monoclinic Sr2CaAg2Al7 (space group No. 12) by mBEEF → density of states within about 0.4 eV of the Fermi level 0.378 states/eV per atom
TaRu5Si4 (space group P4/mmm), (110) surface, 4.1 Å film by HISS → work function 4.73 eV
monoclinic LaCrOSe2 (space group No. 12), substitutional Co impurity at the Cr site (CoCr) (12-fold site), substitution level 1/6 by GGA-PBEsol → substitution energy 1.67 eV
tetragonal Fe8Ga (110) (space group No. 139), thickness t = 11.9 Å by GGA-PBEsol → work function 5.08 eV
tetragonal VHfTaO6 (space group No. 102) by HSE → magnetic moment 0.22 μB/atom
tetragonal Ir5Ni (space group No. 123) by BEEF-vdW → density of states within about 0.4 eV of the Fermi level 1.132 states/eV per atom
hexagonal ScZrCu4Ga2 (11-20) (space group No. 187), thickness t = 4.2 Å by r²SCAN → surface energy 1.63 J/m2
FeCo4Ni7 (space group P-1), (001) surface, 18.0 Å film by r2SCAN+rVV10 (remark: doubtful: it includes the strain energy of another functional's geometry) → surface energy 2.61 J/m2
stannite-type Cu2HgSiTe4, substitutional As impurity at the Cu site (AsCu), substitution level 1/8 by GGA-PBEsol → calculated gap between filled and empty levels 0.000 eV
trigonal HfSn2S6 (space group No. 164), substitutional Br impurity at the S site (BrS) (site 1 of 3), substitution level 1/24 by r2SCAN+rVV10 (remark: doubtful: it includes the strain energy of another functional's geometry) → substitution energy 0.18 eV
monoclinic Rb2CaZn2S4 (010) (space group No. 12), thickness t = 7.9 Å by HSE → calculated band gap 2.46 eV
Li2BaSrSb2 (space group P-3m1), (11-20) surface, 9.7 Å film by GGA-PBEsol → surface energy 0.62 J/m2